First-principles data

Formula; Space group; System; Functional; Remark; Result
Au1 Mg1 Sr1; Pnma; (001)-oriented surface, 13.4 Å thick film; MS1; -; work function 2.5 eV
As1 Fr1 Zn1; P-6m2; -; r2SCAN meta-GGA; -; energy of formation -0.5 eV per atom
Sc2MnFeCGe2; Cm; (010) surface, 5.5 Å film; HSE06 hybrid DFT; doubtful; work function 4.1 eV
alpha-HGaO₂; -; (010)-oriented surface, 5.9 Å thick film; HSE06 hybrid DFT; -; electron affinity 3.7 eV
InAl5N5As; P3m1; S substituting for N (site 1 of 5), 1 in 15; HSE06 hybrid DFT; -; substitution energy 1.8 eV
Cr1 Mo1 W1; P3m1; (11-20)-oriented surface, 4.3 Å thick film; HSE06 hybrid DFT; -; theoretical band gap 0.0 eV
Co4 Hf8 Sb1 Sn3; Cm; -; r2SCAN meta-GGA; -; energy of formation -0.4 eV per atom
LaPb; I41/amd; (001) surface, 11.0 Å film; DFT (PBEsol); -; surface energy 0.6 J/m²
Pt1 Se8 Sn1 Zr2; P3m1; neutral selenium vacancy defect (Vac_Se) (site 1 of 8), 36-atom supercell, elemental reference states; PET-OMat-S (machine-learned potential); doubtful: it includes the strain energy of another functional's geometry; defect formation energy 2.6 eV
Sn1 Te4 Y4; C2/m; -; PET-OMat-S (machine-learned potential); -; bulk modulus 35 GPa
Cu1 In1 Y1; P-62m; (10-10)-oriented surface, 6.4 Å thick film; DFT (PBEsol); -; density of states within about 0.2 eV of the Fermi level 1.051 states/eV per atom
ordered BiSbS₁.₅Te₁.₅; -; nanosheet; HSE12; -; electron affinity 4.8 eV